r²SCAN predicts that C trapped at a vacancy in Au (Fm-3m) (remark: not checked against measurements) has a log10 of the vacancy concentration per host atom required to trap 50% of the C at 100 °C of -3.1, a log10 of the vacancy concentration per host atom required to trap 50% of the C at 400 °C of -2.0 and a log10 of the vacancy concentration per host atom required to trap 50% of the C at 800 °C of -1.5. PBEsol on rescaled r2SCAN geometries gives carbon trapped by the oxygen vacancy in iridium(IV) oxide (No. 136) (remark: not checked against measurements) a log10 of the vacancy concentration per host atom required to trap 50% of the C at 100 °C of -58.6, a log10 of the vacancy concentration per host atom required to trap 50% of the C at 400 °C of -32.4 and a log10 of the vacancy concentration per host atom required to trap 50% of the C at 800 °C of -20.3. PBEsol on rescaled r2SCAN geometries predicts that the C–vacancy complex in wolfram (No. 223) (minimum-energy site among the crystallographically distinct W positions) (remark: not checked against measurements) has a log10 of the vacancy concentration per host atom required to trap 50% of the C at 100 °C of -26.1, a log10 of the vacancy concentration per host atom required to trap 50% of the C at 400 °C of -14.4 and a log10 of the vacancy concentration per host atom required to trap 50% of the C at 800 °C of -9.0. PBEsol on rescaled r2SCAN geometries gives C trapped at a vacancy of Ti in TiB2 (P6/mmm) (remark: not checked against measurements) a log10 of the vacancy concentration per host atom required to trap 50% of the C at 100 °C of -54.1, a log10 of the vacancy concentration per host atom required to trap 50% of the C at 400 °C of -30.4 and a log10 of the vacancy concentration per host atom required to trap 50% of the C at 800 °C of -19.4.